| formula | space group | case | theory | remark | EA [eV] |
|---|---|---|---|---|---|
| RhClI2 | - | tellurium-for-iodine substitution in a sheet, substitution level 1/16 | N12 | doubtful | 4.96 |
| KCaAs (100) | No. 129 | 10.1 Å slab | r²SCAN | - | 1.96 |
| K2NaCrH6 (110) | No. 225 | 5.7 Å slab | r²SCAN | - | 1.59 |
| RbK4F5 | - | film, in (110) orientation,, roughly 11 Å in thickness, a {321} face of the cubic parent, outermost potassium substituted with thallium | SOGGA | - | 1.31 |
| TiMo2S5Se | No. 8 | free-standing 2D crystal, 2-layer slab | HISS | doubtful: this k-mesh is coarse for a metal | 5.92 |
| SrI2 (010) | No. 61 | 7.6 Å slab | HSE | - | 2.41 |
| Ag2GaBO4 | I-4 | (100) surface, 9.7 Å film | HSE | - | 3.75 |
| RbCl2F (110) | No. 123 | 14.0 Å slab | WC | - | 3.78 |
| Cs2Te3 (100) | No. 71 | 4.4 Å slab | HSE | - | 2.14 |
| ZnBi2O6 (10-10) | No. 162 | 9.5 Å slab | optPBE-vdW | - | 6.58 |
| CoTeO3 (001) | No. 62 | 10.5 Å slab | r²SCAN | not the ground state | 3.64 |
| Pb2CdSeTe2 (010) | No. 44 | 9.3 Å slab | GGA-PBEsol | - | 4.07 |
| TaTi2O6 (001) | No. 136 | 8.9 Å slab | HSEsol | doubtful: this k-mesh is coarse for a metal | 3.24 |
| Ga2Te5 | - | free-standing 2D crystal | N12 | - | 3.74 |
| PdTl2F6 (10-11) | No. 164 | 10.4 Å slab | HISS | - | 4.81 |
| In6TeS3Se2 | No. 8 | free-standing 2D crystal, 1 monolayer | rev-vdW-DF2 | doubtful | 4.78 |